Simulation summary

formula, system, functional, remark, "E_th (thermochemical, 0 K) [eV]"
gas-phase dissociative ionization e⁻ + InMe(OiPr) → InMe + OiPr⁺ (rearranged) + 2 e⁻, -, ωB97M-V//ωB97X-D3(BJ), not checked against measurements, 7.46
the gas-phase dissociative electron attachment e⁻ + SeO(OH)2 → SeO(OH) + OH⁻, -, ωB97M-V//ωB97X-D3(BJ), not checked against measurements, 1.13
the gas-phase dissociative electron attachment e⁻ + InMe2(OiPr) → InMe2⁻ + OiPr, -, CCSD(T)//ωB97X-D3(BJ), not checked against measurements, 2.28
gas-phase ion-pair formation e⁻ + GaMe2(NMe2) → GaMe2⁺ + NMe2⁻ + e⁻, -, B2GP-PLYP-D3(BJ)//ωB97X-D3(BJ), not checked against measurements, 8.89
the gas-phase dissociative electron attachment e⁻ + GaMe2(NCO) → GaMe(NCO)⁻ + CH3, -, ωB97M-V//ωB97X-D3(BJ), not checked against measurements, 1.25
ion-pair production in the gas phase (e + MoOBr → MoBr⁺ + O⁻ + e), -, PBE0-D3(BJ)//ωB97X-D3(BJ), not checked against measurements, 12.62
gas-phase dissociative electron attachment e⁻ + tBuNH2 → (CH3)2CNH2⁻ + CH3, parent molecule: tert-butylamine, CCSD(T)//ωB97X-D3(BJ), not checked against measurements, 3.67
the gas-phase dissociative ionization e⁻ + AlMe2(OH2) → AlMe(OH2)⁺ + CH3 + 2 e⁻, -, r2SCAN-D4//ωB97X-D3(BJ), not checked against measurements, 8.52
gas-phase ion-pair formation e⁻ + HfCp2 → HfCp⁺ + Cp⁻ + e⁻, -, PBE0-D3(BJ)//ωB97X-D3(BJ), not checked against measurements; a ground state's spin is unsure, 8.82
gas-phase dissociative ionization e⁻ + Hacac → CH3C(OH)CHCO + CH3⁺ + 2 e⁻, parent molecule: acetylacetone (enol), ωB97M-V//ωB97X-D3(BJ), -, 13.54
gas-phase dissociative ionization e⁻ + SiEt3 → SiEt2 + C2H5⁺ + 2 e⁻, -, PBE0-D3(BJ)//ωB97X-D3(BJ), not checked against measurements, 10.78
the gas-phase dissociative ionization e⁻ + ZrCl2(NEt2) → ZrCl2⁺ + NEt2 + 2 e⁻, -, B2GP-PLYP-D3(BJ)//ωB97X-D3(BJ), not checked against measurements, 11.47
the gas-phase ion-pair formation e⁻ + BCl2(NH3) → BCl2⁻ + NH3⁺ + e⁻, -, ωB97M-V//ωB97X-D3(BJ), not checked against measurements, 9.76
the gas-phase dissociative ionization e⁻ + iPr → C3H6⁺ + H + 2 e⁻, parent molecule: isopropyl radical, ωB97M-V//ωB97X-D3(BJ), not checked against measurements, 10.98
gas-phase dissociative ionization e⁻ + PH2(NEtMe) → PH2⁺ + NEtMe + 2 e⁻, -, CCSD(T)//ωB97X-D3(BJ), not checked against measurements, 12.57
the gas-phase dissociative ionization e⁻ + IrBr(CO)2 → IrBr(CO) + CO⁺ + 2 e⁻, -, CCSD(T)//ωB97X-D3(BJ), "not checked against measurements; includes a large, rough spin-orbit shift", 16.57